Calculated properties

According to r²SCAN, tetragonal Au$_{4}$Ba$_{2}$In$_{3}$Zn (space group P$\bar{4}$m2) has a calculated energy gap of 0.00 eV.

In the lab, BaS (Fm-3m) shows a band gap of 4.0 eV. According to HSE, CsCl-type barium sulphide has a calculated energy gap of 2.43 eV.

According to HSE, LiH2As3O9 (space group P21/c) has a calculated energy gap of 5.23 eV.

At the r²SCAN level, Ca4IrGa3 (space group Pmm2) shows a calculated energy gap of 0.00 eV.

According to HSE, rhombohedral Ag$_{3}$FrK$_{2}$Sb$_{2}$ (space group R$\bar{3}$m) has a calculated energy gap of 1.54 eV.

Experimentally, TiO2 (C2/m) has a band gap of 3.0 eV (TiO2 (B), n-type). At the HSE level, TiO2(B) (space group C2/m) shows a calculated energy gap of 4.38 eV.

At the HSE level, triclinic C$_{10}$H$_{14}$CoN$_{4}$O$_{8}$ (space group P$\bar{1}$) shows a calculated energy gap of 3.07 eV.

According to HSE, rhombohedral BaInIrSn (space group R3m) has a calculated energy gap of 0.00 eV.

At the r2SCAN+rVV10 level, monoclinic AsGe$_{2}$Se$_{3}$Y$_{6}$ (space group C2/m) shows a calculated energy gap of 0.00 eV.

According to r²SCAN, CaAg2In5 (space group Immm) has a calculated energy gap of 0.00 eV.

At the HSE level, monoclinic O$_{13}$Sb$_{6}$ (space group P2$_{1}$/m) shows a calculated energy gap of 2.85 eV.

According to r2SCAN+U, triclinic Co$_{3}$Li$_{4}$Ni$_{3}$O$_{12}$ (space group P$\bar{1}$) has a calculated energy gap of 0.60 eV.

According to HSE, orthorhombic Cs$_{2}$CuP (space group Cmcm) has a calculated energy gap of 1.58 eV.

At the HSE level, monoclinic Li$_{2}$Sn(OH)$_{6}$·2H$_{2}$O (space group P2$_{1}$/c) shows a calculated energy gap of 6.09 eV.

At the HSE level, Ca3VCl8 (space group R-3m) shows a calculated energy gap of 4.35 eV.

According to HSE, orthorhombic Br$_{2}$H$_{2}$HgSe (space group Cmc2$_{1}$) has a calculated energy gap of 2.90 eV.

According to HSE, hexagonal ditungsten nitride (W$_{2}$N) (space group P6$_{3}$/mmc) has a calculated energy gap of 0.00 eV.

At the HSE level, C13H18BF4NO2 (space group P21) shows a calculated energy gap of 5.37 eV.

At the r2SCAN+rVV10 level, CaLa2InO (space group P4/mmm) shows a calculated energy gap of 0.00 eV.

At the HSE level, orthorhombic perovskite GdO$_{3}$Ru shows a calculated energy gap of 1.72 eV.

According to HSE, Ag2NiVSe4 (space group P-42m) has a calculated energy gap of 1.38 eV.

At the HSE level, KCoS2 (space group P-3m1) shows a calculated energy gap of 2.17 eV.

According to HSE, tetragonal CdGeHgSe$_{4}$ (space group I$\bar{4}$) has a calculated energy gap of 1.60 eV.

According to r²SCAN, triclinic K$_{2}$MgO$_{10}$P$_{2}$W (space group P1) has a calculated energy gap of 3.57 eV.